First-principles data

With r²SCAN+U, we obtain for orthorhombic PdTiO2 (Pmma) a ΔH_f of -2.4 eV atom⁻¹. With DFT (r2SCAN), we obtain for tetragonal La3Mn2PN4 (P4/mmm) a max. atomic moment of 2.88 μB, a μ_0M of 0.00 T, an unsigned degree of spin polarisation at E_F of 0.00 % and a ferromagnetic stabilization energy relative to the lowest competing magnetic order of -319 meV per magnetic atom. Calculations on orthorhombic calcium chloride (Pbca) with DFT (r2SCAN) yield a shear modulus G of 18 GPa and an E of 46 GPa. Calculations on tetragonal ScTaCo4Al2 (P4/mmm) with DFT (r2SCAN) yield a max. atomic moment of 1.07 μB, a μ_0M of 0.00 T, an unsigned degree of spin polarisation at E_F of 0.00 % and a ferromagnetic stabilization energy relative to the lowest competing magnetic order of -34 meV per magnetic atom. With DFT (r2SCAN), we obtain for tetragonal TiW4SiB2 (I4/mcm) a density ρ of 13.87 g/cm^3, a ΔE vs. competing phases of -16 meV/atom, a cohesive energy E_c of 7.19 eV atom⁻¹ and a density of states at the Fermi level of 0.34 per eV per atom. Calculations on triclinic Sc2MnAlBi (P1) with r²SCAN+rVV10 yield a density ρ of 5.69 g/cm^3, a ΔE vs. competing phases of 154 meV/atom, a cohesive energy E_c of 4.07 eV atom⁻¹ and a density of states at the Fermi level of 0.54 per eV per atom. Calculations on triclinic C21N (P-1) with r²SCAN+rVV10 yield a shear modulus G of 122 GPa and an E of 293 GPa. Calculations on zeolite Li-A(BW) (LiAlSiO4·H2O) with r²SCAN+rVV10 yield a density ρ of 2.30 g/cm^3, a ΔE vs. competing phases of 14 meV/atom and a cohesive energy E_c of 5.37 eV atom⁻¹. Calculations on triclinic lanthanum cobaltite (P-1) with r²SCAN+U yield a shear modulus G of 78 GPa and an E of 204 GPa. As measured, LaCoO3 (R-3c) has a Young's modulus of 83 GPa (ceramic). With r²SCAN+U, we obtain for CoNbF6 (P21/c) a density ρ of 3.83 g/cm^3 and a ΔE vs. competing phases of 41 meV/atom. With r²SCAN+rVV10, we obtain for cubic Bi2Sn3Se3 (Pm-3m) a total magnetic moment per atom of 0.0 Bohr magnetons per atom. Calculations on Li4NbO5 (P1) with DFT (r2SCAN) yield a ΔH_f of -2.3 eV atom⁻¹. Calculations on orthorhombic Gd2SnO4 (Pnma) with r²SCAN+rVV10 yield a density ρ of 7.03 g/cm^3, a ΔE vs. competing phases of 92 meV/atom and a cohesive energy E_c of 6.41 eV atom⁻¹. With r²SCAN+U+rVV10, we obtain for triclinic MnFeO2(OH) (P-1) a density ρ of 4.65 g/cm^3 and a ΔE vs. competing phases of 95 meV/atom. With r²SCAN+rVV10, we obtain for orthorhombic BiZn2Mn2GaTe4 (Pmn21) a density ρ of 5.72 g/cm^3, a ΔE vs. competing phases of 57 meV/atom and a cohesive energy E_c of 2.98 eV atom⁻¹. With r²SCAN+rVV10, we obtain for monoclinic NiAuSn2Bi4 (C2/m) an average volume per atom of 28 Å3/atom. Calculations on orthorhombic PbTiO4 (Pbca) with r²SCAN+rVV10 yield a density ρ of 7.72 g/cm^3, a ΔE vs. competing phases of 38 meV/atom and a cohesive energy E_c of 5.40 eV atom⁻¹. Calculations on orthorhombic InSn3Sb (114) (Imma) with r²SCAN+rVV10 yield a surface energy per unit area of 0.6 J/m2. Calculations on tetragonal FeGa (101) (P4/mmm) with DFT (r2SCAN) yield a WF of 4.6 eV. With r²SCAN+rVV10, we obtain for orthorhombic VSiAs (Pnma) a density ρ of 6.03 g/cm^3, a cohesive energy E_c of 4.71 eV atom⁻¹ and a density of states at the Fermi level of 0.148 per eV per atom. With DFT (r2SCAN), we obtain for Ti4Cr2InSn (P-4m2) a max. atomic moment of 3.39 μB, a μ_0M of 0.07 T and an unsigned degree of spin polarisation at E_F of 79 %. With DFT (r2SCAN), we obtain for Ag12Au4Te7Se (R3) a total magnetic moment per atom of 0.0 Bohr magnetons per atom. With HSE06 fit to orders, we obtain for orthorhombic nickel ferrite (Imma) (transition: Curie) a Weiss temperature θ from exchange constants fitted to HSE06 spin-configuration energies of -947 K. Calculations on VGaSi2 (P-1) with DFT (r2SCAN) yield a density ρ of 5.09 g/cm^3, a ΔE vs. competing phases of 60 meV/atom, a cohesive energy E_c of 4.50 eV atom⁻¹ and a density of states at the Fermi level of 0.49 per eV per atom. With DFT (r2SCAN), we obtain for V4Mn (I4/m) a ΔH_f of -0.1 eV atom⁻¹. Calculations on tetragonal Li2BeO2 (P42/nmc) with DFT (r2SCAN) yield a bulk modulus K of 117 GPa. With DFT (r2SCAN), we obtain for orthorhombic sodium niobate (Cmcm) a ΔH_f of -2.7 eV atom⁻¹. When NaNbO3 (orthorhombic, Pbcm) is measured, the formation enthalpy is -1287 kJ/mol (298 K). With r²SCAN+rVV10, we obtain for orthorhombic CrMnAsF (Pmmn) a density ρ of 5.83 g/cm^3, a ΔE vs. competing phases of 108 meV/atom, a cohesive energy E_c of 4.00 eV atom⁻¹ and a density of states at the Fermi level of 0.30 per eV per atom. Calculations on triclinic CaHg3As6O18Br2 (P1) with DFT (r2SCAN) yield a density ρ of 5.72 g/cm^3, a ΔE vs. competing phases of 11 meV/atom and a cohesive energy E_c of 3.79 eV atom⁻¹. With DFT (r2SCAN), we obtain for rhombohedral Ba2ZnMoO6 (R-3m) a r2SCAN high-frequency relative permittivity of 4.89. With DFT (r2SCAN), we obtain for rhombohedral Mn3IrCu4 (R-3m) a bulk modulus K of 149 GPa. Calculations on tetragonal Th4AuBi2As (001) (P4/mmm) with r²SCAN+rVV10 yield a surface energy per unit area of 1.0 J/m2.